LAK on r2SCAN geometries predicts that an O atom (bonded to 1 In, 1 Ga and 2 Zn; 2.93 Å from the defect) at interstitial H (charge -1; as a hydroxyl; nearest metals Ga at 2.4 Å, Zn at 2.5 Å, In at 3.1 Å, Ga at 3.4 Å and Zn at 3.6 Å) in low-density amorphous InGaZnO4 (5.53 g/cm³) (remark: such values missed their lab check; a learned potential made the glass; metals trap two of the electrons, and in HSE06 such forms are almost never as stable as charge +1; includes a lasting rearrangement of the glass) has a ¹⁷O quadrupolar coupling constant C_Q of -2.16 MHz.